Q: What does PET-OMat-S (machine-learned potential) give for Sn3Ge2Si in I-4m2, #119?
A: The volume is 29.3 Å³ per atom.

Q: What does HSE06 give for a (001) slab of NbWMo2C2 in P2_1, #4 (12.1 Å film) (remark: doubtful: it includes the strain energy of another functional's geometry)?
A: The surface energy γ is 3.46 J m-2.

Q: What does HISS give for a W(Mo) center in β-Mn-type Mo3Al2C (1 in 12) (remark: doubtful: the cells may differ in a second way, such as a distortion that only some of them made, so their differences needn't come from the stated change)?
A: The electronic density of states near the Fermi level (within about 0.4 eV) is 0.408 states/eV per atom.

Task: estimate the vdW-DF3-opt1 result for a (111) slab of L12 TaRh3 (8.9 Å film) (remark: doubtful: it includes the strain energy of another functional's geometry).
Answer: surface energy γ 2.79 J m-2

Q: What does vdW-DF-cx give for a (001) slab of NbNiSi in Pnma, #62 (7.0 Å film) (remark: doubtful: it includes the strain energy of another functional's geometry)?
A: The surface energy γ is 3.19 J m-2.

Task: estimate the r2SCAN result for an Al(Ge) center (site 2 of 2) in Y8Ge5S in I-4, #82 (1 in 10) (remark: doubtful: the cells may differ in a second way, such as a distortion that only some of them made, so their differences needn't come from the stated change).
Answer: electronic density of states near the Fermi level (within about 0.4 eV) 0.630 states/eV per atom

Q: What does LDA give for Ge substituting for C (site 3 of 3) in Y4C5 in Pbam (1 in 20) (remark: doubtful: it includes the strain energy of another functional's geometry)?
A: The substitution energy E_sub is 1.85 eV.

Task: estimate the r²SCAN+SOC result for a (101) slab of Ti3RhPt2 in P4/mmm, #123 (10.9 Å film).
Answer: theoretical electronic band gap 0.00 eV

Q: What does SOGGA11 give for InSnBi in P3m1, #156?
A: The electronic density of states near the Fermi level (within about 0.4 eV) is 0.479 states/eV per atom.

Task: estimate the rVV10 result for an O(F) center (site 3 of 3) in Ge2SnF8 in C2/m, #12 (1 in 24).
Answer: total magnetization of the cell 1 μB

Q: What does PBEsol give for a (001) slab of MgNiO3 in Pnma, #62 (4.9 Å film)?
A: The surface energy γ is 1.24 J m-2.

Q: What does HSE06 give for NaBTiO4 in I-4, #82?
A: The volume is 12.7 Å³ per atom.